Calculations on YSc<sub>3</sub>S<sub>4</sub> (Pm-3m, No. 221) with DFT (PBEsol) yield a computed energy band gap of 0.0 eV.